According to PBEsol ΔSCF on HSE06 geometries, a Si atom (bonded to 1 O at 1.64 Å, 1 N at 1.82 Å and 2 Si at 2.43 to 2.47 Å; bonded to the added N; 0.8 Å into the Si0.75Ge0.25 from the interface) at a Si dangling bond (backed by three Si, a centre of the Pb family) with N in place of the Si (charge 0; 1.2 Å into the Si0.75Ge0.25 from the interface) in a stack of SiO2/strained-Si0.75Ge0.25(110) (in-plane lattice constant of Si) (remark: atoms' shifts narrowly missed their lab check; one small model of the interface; the frozen core made Si's shifts 12% too large in test molecules) has a core-level Si 2p binding-energy shift (relative to the same atom without the defect) of 0.93 eV, an initial-state part of the Si 2p shift (relative to the same atom without the defect) of 0.82 eV and a final-state (screening) part of the Si 2p shift (relative to the same atom without the defect) of 0.11 eV.